DFT results

Q: What does r²SCAN-D4//PBE0-D3(BJ) give for the gas-phase reaction Si3H8 + H2O → SiH2(SiH3)(OH) + SiH4 (remark: not checked against measurements; the barrier from the reactants' complex may be much higher)?
A: The enthalpy of activation at 298 K (one step, relative to separated reactants) is 147.6 kJ/mol.

Q: What does r²SCAN+rVV10 give for single In atom on freestanding 1H-MoS2 monolayer with one S vacancy in the top S layer (remark: this method missed its lab check)?
A: The binding energy at the most stable site, relative to the free atom (positive = bound) is 2.63 eV, the ETS (through-sheet penetration, free atom = 0) is 4.06 eV, the relative energy of the deepest site (zero: In atom in its bulk) is 0.02 eV, the relative energy of the pass-through transition state (zero: In atom in its bulk) is 6.70 eV, the relative energy of the deepest site (zero: adatom on pristine sheet) is -1.23 eV and the energy change from an adatom on the pristine sheet to the transition state for crossing the sheet is 5.46 eV.

Task: estimate the rev-vdW-DF2 result for one niobium atom incorporated on the titanium sublattice of C54-type TiSi2 at 1.8 Å below the silicon-terminated (111) face (axis convention a < b < c) (remark: this method missed its lab check on pure metals; the clean surface is partly reconstructed; reference state: run without spin, though it may be magnetic).
Answer: ΔE_seg (this site minus the equivalent site at 4.7 Å depth) 0.10 eV

Task: estimate the detailed balance with unit sticking on rev-vdW-DF2 result for Al(CH3)F2(ads) on CoAl(110) with Al/Co termination (remark: this method missed its lab check on binding energies; some starts fell apart, so it may be short-lived).
Answer: base-10 logarithm of the desorption rate constant in s⁻¹ at 200 °C 0.4, base-10 logarithm of the desorption rate constant in s⁻¹ at 300 °C 3.4 and base-10 logarithm of the desorption rate constant in s⁻¹ at 400 °C 5.4

Q: What does ωB97M-V without VV10//ωB97X-D3(BJ) give for gaseous CrI2 (name: chromium diiodide)?
A: The permanent dipole moment (PDM) is 2.12 D.

Task: estimate the RPBE//rev-vdW-DF2 result for the reaction MoO2Cl2* + Zn* → MoO2Cl* + ZnCl* on Mo(110) (remark: only an estimate, as no saddle converged).
Answer: activation energy Ea (reference: reactants adsorbed separately) 0.47 eV

Task: estimate the r²SCAN result for an O atom (bonded to 1 In, 1 Ga and 1 Zn; 2.98 Å from the defect) at an O vacancy holding one H (charge +1; as H on metal; the missing O was bonded to 1 In, 1 Ga and 1 Zn; nearest metals Ga at 1.9 Å, Zn at 2.3 Å, In at 2.6 Å, Zn at 3.0 Å and In at 3.5 Å) in amorphous In-Ga-Zn oxide (In:Ga:Zn = 4:2:3) (remark: such values missed their lab check; a learned potential made the glass).
Answer: C_Q(¹⁷O) 4.28 MHz and quadrupolar asymmetry 0.69

Q: What does LAK on r²SCAN geometries give for an O atom (bonded to 4 In; 3.37 Å from the defect) at interstitial H (charge -1; as H on metal; nearest metals Zn at 1.7 Å, Zn at 1.8 Å, In at 2.2 Å, Zn at 3.3 Å and Zn at 3.3 Å) in amorphous In-Zn oxide (In:Zn = 1:1) (remark: such values missed their lab check; a learned potential made the glass; usually not the lowest form at this charge; includes a lasting rearrangement of the glass)?
A: The C_Q(¹⁷O) is 1.27 MHz.